{"compound": "IOF3 (iodine oxide trifluoride)", "space_group": "P212121, no. 19", "system": "(011)-oriented surface, terminated by F over F and F, from the bulk band edges", "method": "hybrid DFT (HSE06)", "E_vac − E_VBM [eV]": 9.05}
{"compound": "Ca2ScMoO6", "space_group": "P21/c", "system": "(010) surface, ending in O over O and Ca, from the bulk band edges", "method": "r²SCAN+U", "E_vac − E_VBM [eV]": 4.82}
{"compound": "B2 barium selenide(211)", "system": "terminated by half a plane of BaSe over BaSe, from the bulk band edges", "measured": "BaSe (cubic, Fm-3m): ionisation energy = 4.7 eV (298 K, photoelectric threshold)", "method": "r²SCAN+rVV10", "E_vac − E_VBM [eV]": 4.06}
{"compound": "triclinic magnesium pyroborate(10-2)", "system": "terminated by O over O and Mg2B2O, from the bulk band edges", "method": "hybrid DFT (HSE06)", "E_vac − E_VBM [eV]": 7.71}